RPBE ΔSCF on r2SCAN+rVV10 geometries gives an S atom (in C2H5S; bonded to C, and to 3 Ni of the surface) of reacted EtSH (split into C2H5S (on Ni) and H (on Ni)) on pristine nickel (111) substrate (adsorption density 1.20 nm⁻²) (remark: not checked against measurements; other products may be lower) a core-level S 2p3/2 binding-energy shift (relative to S bonded to H and C in gaseous EtSH, after adding the adsorbate-free surface's work function) of -1.89 eV.